First-principles data

HgBe2Te3 [Imm2, no. 44] by HSE06 => calculated bandgap 1.9 eV
SnMg2F6 [P-62m, no. 189], uniaxially strained by +1% along [0001], zero transverse strain by PBE0@PBE => calculated bandgap 6.0 eV
Nb2Cu [P63/mmc, no. 194], at a pressure of 10 GPa by r2SCAN => calculated bandgap 0.0 eV
BaNi4InO7 [F-43m, no. 216], tetrahedral spin order by PBEsol => calculated bandgap 0.0 eV
CuO2F [C2221, no. 20], in the AuO2F lattice by HSEsol => calculated bandgap 1.4 eV
bromellite (BeO), -2.4% strain applied along the [1-100] axis by WC => calculated bandgap 7.6 eV; vs experiment: unstrained BeO (P63mc): band gap = 10.6 eV
rock salt SnTe, +0.5% strain applied along the [111] axis by vdW-DF-cx => calculated bandgap 0.0 eV; vs experiment: unstrained SnTe (rock-salt, Fm-3m): band gap = 0.3 eV (0 K, direct)
Mo4TiSe8Te2 [P3m1, no. 156] by vdW-DF-C09 => calculated bandgap 0.0 eV
AgCu2PSe4 [P-42m, no. 111], in the AgCu2VSe4 lattice by HSE06 => calculated bandgap 0.0 eV
Ni3P [I-4], +2.4% uniaxial strain along [001], other dimensions held by LDA => calculated bandgap 0.0 eV; vs experiment: unstrained Ni3P (I-4): band gap = 0 eV (a metal, no gap)
Ti3Ga2 [P4/mbm] by HSE03 => calculated bandgap 0.0 eV
BiMoN3 [Ama2, no. 40] by WC => calculated bandgap 0.6 eV
Pd6CuAuIn2 [P-1], +1.6% biaxial strain in the (001) plane by HSEsol+SOC => calculated bandgap 0.0 eV
Zr3Si5C8 [P3m1] by HSE06 => calculated bandgap 1.4 eV
rock salt CdO, +2.25% strain applied along the [001] axis by r2SCAN => calculated bandgap 0.0 eV; vs experiment: unstrained CdO (rock-salt, Fm-3m): band gap = 0.8 eV (298 K, indirect)
Ti4PtAl5 [P4/mmm, no. 123] by OFR2 => calculated bandgap 0.0 eV
Fe2Co2Si [R-3m, no. 166] by PBEsol+SOC => calculated bandgap 0.0 eV
ZnSiCl6 [R-3, no. 148] by evGW0@r2SCAN => calculated bandgap 4.9 eV
ReCl6 [P-31m] by TASK => calculated bandgap 0.0 eV
Mn2SnGe [I4mm], +2% biaxial strain in the (001) plane by HISS => calculated bandgap 0.0 eV
AlB3As4 [R3m] by HSE12 => calculated bandgap 0.9 eV
NaNbS2 [P-6m2, no. 187], ε_biax = -3% in the (0001) plane, all other strains zero by r2SCAN+D3(BJ) => calculated bandgap 0.8 eV
Pd4In3 [R-3, no. 148], +0.75% strain applied along the [1-100] axis by HSE12s => calculated bandgap 0.0 eV
ordered GaAs0.4Sb0.6 [I-4m2, no. 119], +1.6% strain applied along the [110] axis by r2SCAN => calculated bandgap 0.3 eV
KYHfTiO6 [F-43m, no. 216] by r2SCAN => calculated bandgap 2.7 eV
Fe3Ga2Si4 [Cmcm, no. 63] by HSE06 => calculated bandgap 0.0 eV
C28H16N2 [C2/c, no. 15], at a pressure of 6 GPa by HSE06+D3(BJ) => calculated bandgap 1.9 eV
CaPt6B2 [P6/mmm, no. 191], at a pressure of 3 GPa by PBEsol => calculated bandgap 0.0 eV
Ga7P3AsSb3 [Imm2, no. 44], in the In7P3AsSb3 lattice by OFR2 => calculated bandgap 0.0 eV
MnV5Cr2 [I4/mmm], on the lattice of TiV5Cr2 by PBEsol => calculated bandgap 0.0 eV
Li3SbS4 [I4/mmm, no. 139], at a pressure of 1.5 GPa by r2SCAN => calculated bandgap 0.0 eV
IrRh3Al12 [Imm2], +1.8% shear strain between [100] and [001] by PBEsol => calculated bandgap 0.0 eV